Calculated properties

Q: What does DFT-PBEsol give for Cs3RbNi2O4 in Amm2?
A: The longitudinal speed of sound in a polycrystal is 2.970 km/s, the transverse speed of sound in a polycrystal is 1.513 km/s and the elastic Debye temperature is 173.5 K.

Task: estimate the MACE-MPA-0 (machine-learned potential) result for ordered YGa0.5Al0.5 in Fm-3m.
Answer: longitudinal speed of sound in a polycrystal 4.717 km/s, transverse speed of sound in a polycrystal 2.584 km/s and elastic Debye temperature 299.2 K

Task: estimate the MACE-MPA-0 (machine-learned potential) result for LiScIrP in F-43m.
Answer: longitudinal speed of sound in a polycrystal 4.756 km/s, transverse speed of sound in a polycrystal 1.645 km/s and elastic Debye temperature 229.3 K

Q: What does DFT-HSE06 give for Y4Cu2LiAgC2 in I4/mmm?
A: The longitudinal speed of sound in a polycrystal is 5.030 km/s, the transverse speed of sound in a polycrystal is 2.696 km/s and the elastic Debye temperature is 335.0 K.

Q: What does PET-OMAD-S (machine-learned potential) give for MgNi2Al in Fm-3m?
A: The longitudinal speed of sound in a polycrystal is 5.728 km/s, the transverse speed of sound in a polycrystal is 2.783 km/s and the elastic Debye temperature is 400.7 K.

Q: What does PET-MAD-S 1.6 (machine-learned potential) give for Rb2SeI6 in Fm-3m?
A: The longitudinal speed of sound in a polycrystal is 2.069 km/s, the transverse speed of sound in a polycrystal is 1.153 km/s and the elastic Debye temperature is 110.1 K.

Q: What does DFT-PBEsol give for HfZrMo2Si2 in Cm?
A: The longitudinal speed of sound in a polycrystal is 6.104 km/s, the transverse speed of sound in a polycrystal is 3.451 km/s and the elastic Debye temperature is 451.8 K.

Q: What does PET-OMAD-S (machine-learned potential) give for HfNiCuIn in F-43m?
A: The longitudinal speed of sound in a polycrystal is 4.340 km/s, the transverse speed of sound in a polycrystal is 2.203 km/s and the elastic Debye temperature is 296.2 K.